Simulation summary

We ran r2SCAN on CCrO5V in P-1 and found that its magnetization M is 0.6 μB/atom. We ran PBE on LiMnTe2 in P3m1 and found that its density is 4.32 g cm⁻³, its E_hull (compound itself excluded from the hull) is 200 meV atom⁻¹, its cohesive energy (E_coh) is 2.89 eV atom⁻¹ and its total DOS at the Fermi energy is 0.49 per eV per atom. When Co2NaTe2 in I4/mmm is calculated with r2SCAN, the E_f is -0.2 eV atom⁻¹. When Cl3ITh in I212121 is calculated with r²SCAN+rVV10, the density is 4.78 g cm⁻³, the E_hull (compound itself excluded from the hull) is 50 meV atom⁻¹ and the cohesive energy (E_coh) is 4.59 eV atom⁻¹. We ran r²SCANh on CaN2 in I4/mmm and found that its maximum local magnetic moment is 0.29 μ_B and its magnetisation μ_0M is 0.00 T. We ran derived from the RPA on formation and cohesion (on PBEsol's orbitals) on Nb2P5 in C2/m and found that its RPA formation energy per P atom is -0.91 eV. We ran r2SCAN on Co7Lu2Pd5 in I4/mmm and found that its calculated bandgap energy is 0.0 eV. We ran r2SCAN on FrCs2AgAt4 in Cm and found that its E_f is -1.2 eV atom⁻¹. We ran HSEsol on braggite (PdPt3S4) and found that its calculated E_g^dir is 1.37 eV, its calculated band gap in the presence of spin-orbit coupling is 1.21 eV, its density is 10.25 g cm⁻³ and its E_hull (compound itself excluded from the hull) is 17 meV atom⁻¹. We ran r²SCAN+rVV10 on Cs2HgI4 in P21/m and found that its density is 4.90 g cm⁻³, its E_hull (compound itself excluded from the hull) is -5 meV atom⁻¹ and its cohesive energy (E_coh) is 2.36 eV atom⁻¹. When CoF4 in R-3 is calculated with r²SCAN+U, the V/N is 12 Å3/atom. When Nb2O12Pu5 in C2/m is calculated with r2SCAN (remark: the magnetic order is undecided), the maximum local magnetic moment is 4.27 μ_B, the magnetisation μ_0M is 1.02 T, the magnitude of the spin polarisation of the Fermi-level density of states is 100 % and the energetic preference for ferromagnetism over the lowest-lying alternative ordering is 1 meV per magnetic atom.